{"compound": "In2SeS", "space_group": "P3m1, No. 156", "system": "pressure: 3 GPa", "method": "PET-OMAD-S+D3(BJ) (machine-learned potential)", "volume per atom [Å^3/atom]": 24.2}